Computed values

compound & space group & case & theory & remark & result & experimental value \\
\hline
Y3Ge5 & Fdd2 & r2SCAN structure, axes a < c < b & HSE06 & - & ballistic conductance per area (across the (001) plane) 0.147 ×10¹⁵ S/m²; ballistic conductance per area (across the (100) plane) 0.220 ×10¹⁵ S/m²; ballistic conductance per area (across the (010) plane) 0.319 ×10¹⁵ S/m²; ballistic conductance per area (across the (110) plane) 0.236 ×10¹⁵ S/m²; ballistic conductance per area (across the (101) plane) 0.221 ×10¹⁵ S/m²; ballistic conductance per area (across the (011) plane) 0.244 ×10¹⁵ S/m² & - \\
InGaZnO4 in the amorphous phase & - & Ga atom (bonded to 5 O; 3.35 Å from the defect) at interstitial H (charge +1; as a hydroxyl; nearest metals In at 2.5 Å, In at 2.7 Å, Ga at 2.7 Å, Ga at 2.9 Å and In at 3.1 Å) & r²SCAN & not checked against measurements; a learned potential made the glass; without the cell's charged background, about 0.2 eV higher per unit of positive charge; with the core hole its sign may differ & initial-state Ga 1s binding-energy shift (relative to its element's mean in the defect-free film) 0.30 eV; initial-state Ga 1s binding-energy shift (relative to the same atom without the defect) -0.01 eV & - \\
clean (100) surface of TiN & - & reaction Ru(chd)(CO)3 → Ru(chd)(CO)2* + CO* (Ru(chd)(CO)3 = tricarbonyl(1,3-cyclohexadiene)ruthenium) at a full inhibitor layer of acetic acid (bound by AcOH → C2H3O2* + ½ H2; 5.6 per nm²), less one molecule per cell,, surface cell area 1.78 nm², p = 10 Pa & transition-state theory on rev-vdW-DF2//r²SCAN+rVV10 & not checked against measurements; from a constrained structure, not a true saddle; with estimated vibrations & Arrhenius activation energy of the reaction from the adsorbed state (250 °C) 1.59 eV; log10 of the rate constant of the reaction from the adsorbed state in s⁻¹ (250 °C) -2.2; log10 of the forward rate per site in s⁻¹, ignoring the reverse reaction (250 °C) -8.0 & - \\
corundum-type gallium oxide & - & Fe_Ga defect & DD-RSH-CAM & less sure for a partly filled d or f shell; the host's gap may be too wide; this method missed its lab check & transition level above valence band (0/-1) 5.11 eV; transition level below conduction band (0/-1) 0.79 eV & Ga2O3 (β, C2/m): defect level below the conduction band = 0.8 eV (single crystal, for Fe, acceptor, Fe on Ga site, E2 electron trap, approximate), defect level below the conduction band = 860 meV (for Fe, deep acceptor, temperature-dependent Hall effect) \\
the gas-phase dissociative ionization e⁻ + IF3 → IF2⁺ + F + 2 e⁻ & - & - & B2GP-PLYP-D3(BJ)//ωB97X-D3(BJ) & not checked against measurements & thermochemical threshold energy at 0 K 12.80 eV & - \\
amorphous InGaO_x (In/Ga = 1/1) & - & O atom (bonded to 2 In and 1 Ga; 3.07 Å from the defect) at interstitial H (charge +1; as a hydroxyl; nearest metals Ga at 2.4 Å, In at 2.7 Å, Ga at 3.0 Å, Ga at 3.0 Å and In at 3.1 Å) & r²SCAN & not checked against measurements; a learned potential made the glass; without the cell's charged background, about 0.2 eV higher per unit of positive charge; with the core hole its sign may differ & initial-state O 1s binding-energy shift (relative to its element's mean in the defect-free film) 0.24 eV; initial-state O 1s binding-energy shift (relative to the same atom without the defect) 0.24 eV & - \\
amorphous SiO2 with 4.1 OH per nm² & - & (cyclopentadienyl)trimethoxohafnium adsorbed on a full inhibitor layer of bis(dimethylamino)dimethylsilane (bound by SiMe2(NMe2)2 + H* → SiC4H12N* + C2H7N; 2.1 per nm²), less one molecule per cell,, 1.45 nm² cell, gas at 10 Pa & transition-state theory on optB88-vdW//r²SCAN+rVV10 & not checked against measurements; one patch of a glass that a learned potential made; the reference layer relaxed to a lower form; the slab has a lower form; with estimated vibrations & log10 of the equilibrium fractional coverage by the intact molecule, ignoring reactions (250 °C) -4.2 & - \\
substitutional chlorine impurity (Cl_O) in amorphous In-Ga-Zn-O of composition In:Ga:Zn = 1:3:2 & - & averaged over sites & DD-PBE0 & a learned potential made the glass; not checked against measurements; some of its traps are shallow in r2SCAN, and may ionise in a larger cell & transition level below conduction band (+1/-1) 0.26 eV & - \\
H adatom on clean rutile GeO2(110) & - & at an adsorbate coverage of 0.93 per square nanometre & r²SCAN+rVV10 & a self-trapped state could be lower; the gap nearly closes, so it's sensitive to the cell and method & shortest bond from adsorbate H to surface O 0.96 Å & - \\
SiMe3(NMe2) adsorbed on bare α-Al2O3(0001) & - & coverage 0.73 per nm², intact & r²SCAN+rVV10 & - & deformation energy of the surface 0.45 eV; deformation energy of the adsorbate 0.23 eV; interaction energy of the deformed adsorbate and surface -3.04 eV; nonlocal dispersion term of the adsorption energy -0.53 eV & - \\
clean (10-10) facet of wurtzite-structure ZnO & - & reaction ZnCl2(NMe3)2* + 2 H* (on O) → Zn vacancy holding 2 H + ZnCl2(NMe3)2(g) at a top Zn atom (originally bonded to 3 O), 1.34 nm² supercell & HSE06-D3(BJ)//r²SCAN+rVV10 & not checked against measurements; a state may be metastable & desorption energy of the etch product 2.80 eV & - \\
the gas-phase protolysis RhCp(CO)2 + HI → RhI(CO)2 + CpH & - & - & r²SCAN-D4//ωB97X-D3(BJ) & the same calculation in ωB97M-V missed its lab check on activation energies; the saddle lies below the separated products & activation enthalpy at 298 K (from separated reactants, singlet path) 67.7 kJ/mol & - \\
diamond cubic Si & Fd-3m & Pt on Si's site next to interstitial H, net spin 1 μB at charge 0 and 0 μB at charge -1 & HISS & the spin is unsure; other motions may carry the capture; the carrier changes its orbital on the way; such barriers missed their lab check, and real ones can be far lower & Marcus capture barrier (electron capture at charge 0) 0.26 eV & - \\
isolated slab with 6 metal-atom layers built from bulk P21/c HfO2 in the (-111) orientation & - & 2×1 cell, bare, doped with 2 Al for Hf and 1 O vacancy per 87 Å² cell, dopants in the outermost cation layer & r²SCAN+rVV10 & not checked against measurements; the k-mesh can miss a band edge & ionisation energy (face near the dopants) 6.39 eV; ionisation energy (far face) 6.85 eV; electron affinity (face near the dopants) 2.19 eV; electron affinity (far face) 2.65 eV; calculated band gap (counting any surface states) 4.2 eV & - \\
C2H2* dissociation to CHC* and H* on the Ni/Si-terminated NiSi(111) surface with 13.0 preadsorbed Si atoms per nm² & - & supercell area of 1.16 nm² & RPBE//rev-vdW-DF2 & - & activation barrier from the adsorbed reactant 1.70 eV; reverse activation barrier from the separately adsorbed products 1.14 eV; energy of the transition state relative to the gas-phase reactant -0.04 eV; energy of the transition state less that on the clean surface, both relative to the gas 0.14 eV & - \\
amorphous mixed oxide of indium, gallium and zinc in the atomic proportions 4:1:1 & - & O atom (bonded to 3 In and 1 Ga; 2.97 Å from the defect) at an O vacancy holding two H (charge +2; as one H on metal and a hydroxyl; the missing O was bonded to 2 In, 1 Ga and 1 Zn; nearest metals In at 1.6 Å, Ga at 2.4 Å, In at 2.5 Å, Zn at 2.8 Å and In at 3.7 Å) & LAK on r²SCAN geometries & such values missed their lab check; a learned potential made the glass & quadrupole coupling C_Q of ¹⁷O 3.34 MHz & - \\
elementary step PtCl* + H* → HCl* + Pt* on PtSi(011) with Si termination (axis order b < a < c) & - & - & rev-vdW-DF2 & this method missed its lab check; only an estimate, as no saddle converged & activation barrier from the separately adsorbed reactants 1.74 eV & - \\
third transition state in the aqueous cleavage of the Si-O bond of SiF3-OSiF3 (a cluster model of SiO2) by F⁻ & - & 3 further explicit waters, etchant at 1 mol/L, associative path; at this point: Si-O breaks and 3 H transfers & ωB97M-V/SMD//B3LYP-D4 & - & Si-O Wiberg bond order (bond to the leaving group) 0.30; intrinsic atomic orbital charge on the central Si 1.99 e; intrinsic atomic orbital charge on the leaving O -0.91 e & - \\
splitting of the BF2-OSi(OH)3 cluster (borosilicate glass model) at its B-O linkage by F⁻ in aqueous medium & - & with 3 extra explicit water molecules and 1 M etchant, via an associative route & LC-ωPBE-D3(BJ)/SMD//B3LYP-D4 & this method missed its lab check; the change with temperature is unreliable; a lower path may exist & log10 of the Eyring rate per bond in s⁻¹ (80 °C, 1 mol/L of etchant) -6.9 & - \\
first intermediate in the aqueous cleavage of the Ge-O bond of GeCl(OH)2-OGeH3 (a cluster model of GeO2) by water & - & 3 further explicit waters, in pure water, associative path; at this point: adduct & ωB97M-V/SMD//B3LYP-D4 & - & Ge-O Wiberg bond order (bond to the leaving group) 0.73; intrinsic atomic orbital charge on the central Ge 1.61 e; intrinsic atomic orbital charge on the leaving O -0.92 e & - \\
monoclinic hafnium oxide & P21/c, monoclinic & (Si_Hf–Va_Hf) defect complex, most stable configuration on the diffusion path & HSE06 & a rival form or path lies close; not checked against measurements & relaxation volume (charge -4, Fermi level at the valence band top) 10.4 Å³; relaxation volume (charge -4, Fermi level at the conduction band bottom) 10.2 Å³ & - \\
aqueous cleavage of the Si-Si bond of Si(SiH3)(PH2)(OH)-SiH3 (a cluster model of silicon with phosphorus) by OH⁻ & - & with 3 extra explicit water molecules and 1 M etchant, via an associative route & ωB97M-V/SMD//B3LYP-D4 & this method missed its lab check & gas-phase electronic part of the Gibbs energy barrier at 25 °C 25.5 kJ/mol; continuum solvation part of the Gibbs energy barrier at 25 °C 17.9 kJ/mol; zero-point part of the Gibbs energy barrier at 25 °C 2.7 kJ/mol; thermal enthalpy part of the Gibbs energy barrier at 25 °C -6.5 kJ/mol; entropic (-TΔS) part of the Gibbs energy barrier at 25 °C 18.4 kJ/mol & - \\
an intermediate of the gas-phase ligand exchange TiI4 + Al(CH3)2Cl → TiClI3 + Al(CH3)2I & - & singlet, with both the old and the new bonds & ωB97M-V//ωB97X-D3(BJ) & not checked against measurements & enthalpy at 298 K relative to the separated reactants -40.8 kJ/mol & - \\
hydroxylated anatase TiO2(001), with 4.7 terminal OH per nm² & - & O atom (in C2F3O2; bonded to C, and to Ti of the surface) of the adsorbed product of the step OH* + CF3COOH → O2CCF3* + H2O, coverage 0.78 per nm² & PBEsol ΔSCF on r²SCAN+rVV10 geometries & its lab check passed, but had no case like this; the real surface's full reconstruction is left out; the product may have lower forms & core-level O 1s binding energy (from the vacuum level of the adsorbate-free surface, calibrated to one measured line) 537.73 eV; core-level O 1s binding-energy shift (relative to the substrate's own line) 2.04 eV & - \\
amorphous mixed oxide of indium, gallium and zinc in the atomic proportions 2:2:1 & - & O atom (of a hydroxyl; neighbours Zn at 1.99 Å (which has 4 O), In at 2.12 Å (6 O), In at 2.55 Å (6 O); H at 0.985 Å; 0.98 Å from the defect) at interstitial H (charge +1; as a hydroxyl; nearest metals Zn at 2.5 Å, Zn at 2.7 Å, Ga at 2.8 Å, In at 2.8 Å and In at 2.9 Å) & LAK on r²SCAN geometries & such values missed their lab check; a learned potential made the glass & quadrupole coupling C_Q of ¹⁷O -5.69 MHz; field-gradient asymmetry η 0.42 & - \\
gaseous OsO2F & - & name: fluorodioxoosmium & B2GP-PLYP-D3(BJ)//ωB97X-D3(BJ) & not checked against measurements & vertical ionization energy 10.29 eV; adiabatic ionization energy 10.02 eV; vertical electron affinity 2.14 eV; adiabatic electron affinity 2.45 eV; anion vertical detachment energy 2.66 eV & - \\
gas-phase dissociation GaMeF⁺ → GaF + CH3⁺ & - & - & ωB97M-V//ωB97X-D3(BJ) & not checked against measurements & dissociation energy at 0 K 3.15 eV & - \\
AlN(0001) with θ(NH2) = 0.75 and θ(NH3) = 0.25 per top-layer Al atom & - & reaction N-H* + MoO2Br2 → N-MoOBr2(OH)*, surface cell area 1.00 nm² & optB88-vdW//r²SCAN+rVV10 & r2SCAN+rVV10 missed its lab check on barriers; a lower path may exist; a proton moves first, over the path's highest saddle; includes a surface proton's move; other bonds change too; the polar slab has an unscreened field & activation barrier (from the adsorbed state) 0.19 eV & - \\
B19 WIr & Pmma, orthorhombic & - & RPBE & not checked against measurements & Fermi surface area summed over both spins 39.6 Å⁻²; mean Fermi velocity 6.43 ×10⁵ m/s; density of states at the Fermi level 0.644 states/(eV atom) & - \\
Lu5Au2Te2 & Cmce, orthorhombic & r²SCAN geometry, b < c < a setting & HSE06 + Boltzmann transport with a constant mean free path & the same calculation in r2SCAN missed its lab check; without dispersion, so weakly bound layers or chains may lie too far apart; so anisotropic that a polycrystal's value can lie far from the mean & ordinary weak-field Hall coefficient at 295 K (negative if electron-like) (field along a) 5.99 ×10⁻¹⁰ m³/C; ordinary weak-field Hall coefficient at 295 K (negative if electron-like) (field along b) -2.82 ×10⁻¹⁰ m³/C; ordinary weak-field Hall coefficient at 295 K (negative if electron-like) (field along c) 29.0 ×10⁻¹⁰ m³/C; ordinary weak-field Hall coefficient at 295 K (negative if electron-like) (averaged over directions) 10.7 ×10⁻¹⁰ m³/C & - \\
dissociative electron ionisation of an isolated SiFCl2Br molecule into SiFCl2⁺, atomic bromine and 2 outgoing electrons & - & - & CCSD(T)//ωB97X-D3(BJ) & not checked against measurements & thermochemical threshold energy at 0 K 12.16 eV & - \\
boron nitride (BN) & F-43m, cubic & substitutional As on the N site at the (111) intrinsic stacking fault, net charge 0 e & r²SCAN & not checked against measurements & segregation energy (on the site nearest the fault plane, negative if bound) -0.235 eV; change in the fault energy per 1% of sites (estimated for a dilute random solution) -2.2 mJ/m² & - \\